Computed values

LC-ωPBE-D3(BJ)/SMD//B3LYP-D4 predicts that the solution-phase Si-Si bond oxidation of SiH2(OH)-Si(SiH3)3 (Si cluster model, oxidizer: H2O2, solvent: water) (reactants plus 3 explicit H2O, etchant conc. 1 M, multistep oxidative route) (remark: this method missed its lab check; in ωB97M-V/SMD it lies below a neighboring minimum, so is no barrier from that side) has a TS2 free energy vs. free reactants (2 H transfers, 25 °C) of 69.6 kJ/mol.

PBE0-D3(BJ)/SMD//B3LYP-D4 predicts that the aqueous cleavage of the Si-O bond of Si(OH)3-OPO(OH)2 (a cluster model of phosphosilicate glass) by water (helped by H3PO4) (3 added explicit waters, c(etchant) = 1 mol/L, along the associative path) (remark: this method missed its lab check; in ωB97M-V/SMD it lies below a neighboring minimum, so is no barrier from that side) has a relative Gibbs energy of TS2 (hydrogen transfer, 25 °C, separated reactants as zero) of 18.5 kJ/mol.